Simulation summary

crystal  space group  case  theory  remark  result
SrRuTeO6  P312  -  DFT (PBEsol)  -  G_VRH 44.59 GPa; Hill-averaged Young's modulus 116.5 GPa; elastic stiffness coefficient c11 217.8 GPa; elastic stiffness coefficient c12 113.8 GPa; elastic stiffness coefficient c13 56.67 GPa; elastic stiffness coefficient c33 105.7 GPa
Ce₂GeCl₂  #164  under 8 GPa  r2SCAN+D3(BJ)  -  DOS within ~0.2 eV of E_F 3.302 states/eV per atom; DOS spin polarization near E_F 91.91 %; highest spin magnetic moment among all atomic sites 0.732 μ_B
Zr₂PdS₆  #2  constrained to the Ti₂PdS₆ lattice  HSE06+D3  -  calculated energy band gap 0.81 eV
Cs₂LiRhF₆  #164  -  MS-B86bl  -  ΔE_f -2.32 eV atom⁻¹
Rb₂ZnCdAs₂  #115  -  PET-OMat-S (machine-learned potential)  without LO-TO splitting  top zone-centre optical mode 173 cm^-1
InAgS  #166  -  DFT (PBEsol)  -  volume 23.6 Å^3/atom
Ru₄IrCo  #156  uniaxial strain ε = -2.4% along [112̄0]  DFT-LDA  -  DOS within ~0.2 eV of E_F 0.887 states/eV per atom; DOS spin polarization near E_F -3.07 %; highest spin magnetic moment among all atomic sites 1.271 μ_B
Pb₂CaB₂Se₆  #12  -  DFT (PBEsol)  -  ΔE_f -0.47 eV atom⁻¹